Simulation summary

tetragonal BaAg2Br8 (space group I422, no. 97), +1% axial strain in the [110] direction / r²SCAN (remark: doubtful: it relaxed to a cell whose proportions differ from the given one's by over 8%; without LO-TO splitting) / highest zone-center phonon: 244 cm-1
tetragonal SrS3 (strontium trisulfide) (space group P-42_1m, no. 113) / HSE06 / formation energy: -1.1 eV/atom
monoclinic Be2ZnCdSe4 (space group Pc, no. 7) / MACE-MPA-0 (machine-learned potential) / formation energy: -0.7 eV/atom
HgZn2In2O6 (space group R3m) / MACE-MPA-0 (machine-learned potential) (remark: without LO-TO splitting) / highest zone-center phonon: 619 cm-1
orthorhombic Sc3GeSe2 (space group Immm, no. 71), +3% axial strain in the [100] direction / GGA-PBEsol / lowest optical phonon at the zone centre (negative if imaginary): 103.7 cm⁻¹
Si2Sb2TeSe5 (space group P1), at 2 GPa / r2SCAN+D3(BJ) / longest distance from Sb to its first shell of neighbours: 3.016 Å / change in volume: -6.209 %
CaPt3Al2 (space group P6/mmm) / r²SCAN (remark: doubtful) / density of states within about 0.4 eV of the Fermi level: 0.249 states/eV per atom
tetragonal ZrPtPd2 (space group P4/mmm, no. 123) / PET-OMAD-S (machine-learned potential) / shear modulus (Hill average): 91.92 GPa / Young's modulus (Hill average): 237.7 GPa / elastic constant C11: 290.4 GPa / elastic constant C12: 151.3 GPa / elastic constant C13: 138.7 GPa / elastic constant C33: 286.1 GPa